First-principles data

In5GaAl2N8 (Cm), -2.4% biaxial strain in the (001) plane by GFN1-xTB (tight binding) => average volume per atom 15.0 A^3/atom
Zn2Hg2S3Se (R3m) by PBE => average volume per atom 24.2 A^3/atom
NbGeSb (P4/nmm) by PBEsol => average volume per atom 18.7 A^3/atom
orthorhombic ordered Cd₀.₂Hg₀.₄Zn₀.₄S (Imm2, No. 44), (010) in-plane biaxial strain of -0.75% by PBE => directionally averaged hole effective mass (harmonic mean) 0.229 m₀, strain energy 0.894 meV/atom, mean in-plane normal stress in the tension-positive convention -0.702 GPa
monoclinic SbGaNAs (Pm, No. 6) by PET-OMat-S (machine-learned potential) => average volume per atom 20.1 A^3/atom
cubic ZrCu (Pm3̄m, No. 221), (001) in-plane biaxial strain of -0.75% by r2SCAN => mass per unit volume 7.467 g/cm^3, average nearest-neighbor distance ⟨d_NN⟩ 2.817 Å, shortest center-to-vertex distance in the Zr coordination polyhedron 2.817 Å, maximum distance from Zr to its first-shell neighbors 2.817 Å, lattice strain perpendicular to the (001) planes 1.330 %; vs expt.: unstrained ZrCu (amorphous): density 7.3 g/cm³
trigonal MgCoO₂ (P3m1, No. 156) by PET-OMat-S (machine-learned potential) (remark: not the ground state) => bulk modulus K 121 GPa
WSeTe, sheet, +4.5% in-plane biaxial strain by Stillinger-Weber (force field) => strain energy 49.31 meV/atom, mean normal membrane stress (tension positive) 4.752 N/m
Co2NiSn6 (P-3m1) by LDA => average volume per atom 18.8 A^3/atom
monoclinic AuAlCl₄ (C2/m, No. 12), at 2 GPa by HSE06@PBE => calculated minimum direct band gap 3.237 eV
cubic MgO (Fm3̄m, No. 225), +1.5% [110] uniaxial strain by PBE => mass per unit volume 3.461 g/cm^3, average nearest-neighbor distance ⟨d_NN⟩ 2.113 Å, shortest center-to-vertex distance in the O coordination polyhedron 2.113 Å, maximum distance from O to its first-shell neighbors 2.139 Å, average transverse strain -0.257 %; vs expt.: unstrained MgO (periclase, Fm-3m): density 3.6 g/cm³ (298 K)
Co4N (P-43m) by MACE-MPA-0 (machine-learned potential) => ΔH_f 0.29 eV/atom
In3GaTe4 (P3m1), -1% biaxial strain in the (0001) plane by TASK => directionally averaged hole effective mass (harmonic mean) 0.273 m₀
CuAlTe2 (P3m1), at 6 GPa by LDA => average volume per atom 24.7 A^3/atom
hexagonal TiCu (P6̄m2, No. 187) by SevenNet-l3i5 (machine-learned potential) => lowest zone-centre optic mode frequency (negative when imaginary) 114.4 cm^-1
SnPtS4 (P2/m), +2% biaxial strain in the (100) plane by MACE-MPA-0+D3(BJ) (machine-learned potential) => strain energy 8.804 meV/atom, mean in-plane normal stress in the tension-positive convention 3.424 GPa
monoclinic Co₃Pd₂Si₁₀ (C2/m, No. 12) by MACE-MPA-0 (machine-learned potential) => average volume per atom 14.2 A^3/atom
cubic TbCo₄Ni₃O₁₂ (Im3̄, No. 204) by PBE+U => a-axis length 7.268 Å
monoclinic Pb₂ScTaS₆ (C2/m, No. 12), +1% [100] uniaxial strain by PBE => maximum distance from S to its first-shell neighbors 2.588 Å, average transverse strain -0.352 %
Rb2P3 (Fmmm) by PBE => ΔH_f -0.47 eV/atom
monoclinic ordered Co₃As₀.₅P₀.₅ (C2, No. 5), (010) in-plane biaxial strain of -1.5% by PBEsol => magnetization M 0.69 μ_B/atom
monoclinic NbPt₃S₆Se₂ (P2/m, No. 10) by PBE+D3(BJ) => average volume per atom 18.7 A^3/atom
tetragonal GeGa₂Te₄ (I4̄m2, No. 119) by RPBE => electronic density of states near the Fermi level (within about 0.2 eV) 0.591 states/eV per atom
tetragonal YHfN₂ (P4/mmm, No. 123), using the LaHfN₂ cell parameters by PBEsol => average nearest-neighbor distance ⟨d_NN⟩ 2.436 Å, mean distance between the yttrium site and the 6 closest atoms 2.442 Å
tetragonal CaTiO₃ by LDA => mass per unit volume 4.192 g/cm^3, average nearest-neighbor distance ⟨d_NN⟩ 2.018 Å, a-axis length 5.287 Å, c 7.707 Å, mean distance between the calcium site and the 12 closest atoms 2.685 Å; vs expt.: a = 5.498, c = 7.783 Å (tetragonal I4/mcm, high-temperature phase, above 1498 K transition); CaTiO3 (perovskite, Pnma): density 4.01 g/cm³ (from specific gravity)
cubic PdSnSe (P2₁3, No. 198) by MACE-MPA-0 (machine-learned potential) => bulk modulus K 70 GPa
LaAlO3 (P3m1) by PBE => ΔH_f -2.77 eV/atom; vs expt.: LaAlO3 (perovskite, R-3c): formation enthalpy -1801.6 kJ/mol (298 K)
monoclinic ordered Cd₀.₅Zn₀.₅O (Cm, No. 8), relaxed from Cm polymorph 1 by r2SCAN => shortest Cd nearest-neighbor distance 2.141 Å
rhombohedral Be₃ZnTe₄ (R3m, No. 160) by PBEsol0 => calculated minimum direct band gap 3.920 eV
In2GaAlSb4 (Pmm2) by PET-MAD-S 1.6 (machine-learned potential) => VRH shear modulus G 23.27 GPa, aggregate Young's modulus Y (VRH) 59.56 GPa, Poisson's ratio (Hill) 0.280, H_V (empirical estimate) 3.514 GPa, polycrystalline longitudinal sound velocity 3.799 km/s, aggregate shear-wave velocity V_S 2.101 km/s
B2NP (P-6m2) by vdW-DF2 (remark: without LO-TO splitting) => highest Γ-point phonon frequency 1305 cm^-1
MoSeTe (P63mc) by PBE+D3(BJ) => average volume per atom 21.7 A^3/atom